Simulation summary

crystal  space group  theory  result  measured
Pd₄AuB  C2/c, monoclinic  r2SCAN  theoretical density 12.28 g/cm³; energy relative to the most stable decomposition products -4 meV/atom; cohesive energy 4.57 eV/atom; total DOS at the Fermi energy 0.30 per eV per atom  -
MnSiO₃  C2/c, monoclinic  r2SCAN+U  theoretical density 3.75 g/cm³; energy relative to the most stable decomposition products 5 meV/atom  MnSiO3 (P-1): density 3.6 g/cm³ (293 K)
Dy₃Pd₂In₃  P6̄2m, hexagonal  r2SCAN+rVV10  theoretical density 9.54 g/cm³; energy relative to the most stable decomposition products 25 meV/atom; total DOS at the Fermi energy 0.52 per eV per atom  -
wülfingite (Zn(OH)₂)  -  r2SCAN  theoretical density 3.15 g/cm³; energy relative to the most stable decomposition products -1 meV/atom; cohesive energy 3.63 eV/atom  density 3.053 g/cm³ (ε)
MgAg₆Sn  P4/mmm, tetragonal  r2SCAN+rVV10  theoretical density 9.22 g/cm³; energy relative to the most stable decomposition products 17 meV/atom; cohesive energy 3.07 eV/atom; total DOS at the Fermi energy 0.29 per eV per atom  -
CsPrP₄O₁₂  P2₁/c, monoclinic  r2SCAN0  theoretical density 3.80 g/cm³; energy relative to the most stable decomposition products -23 meV/atom  -
Mg₂InN  P3̄m1, trigonal  r2SCAN  theoretical density 4.55 g/cm³; energy relative to the most stable decomposition products 142 meV/atom; cohesive energy 3.13 eV/atom; total DOS at the Fermi energy 0.27 per eV per atom  -
LiCa₃Ni  P2₁/m, monoclinic  r2SCAN  theoretical density 2.04 g/cm³; energy relative to the most stable decomposition products 34 meV/atom; cohesive energy 2.52 eV/atom; total DOS at the Fermi energy 0.72 per eV per atom  -